hybrid DFT (HSE06) predicts that ordered Hg0.5Cd0.5Se0.5Te0.5 (P-4m2, tetragonal) has a theoretical direct gap Eg,dir of 0.528 eV.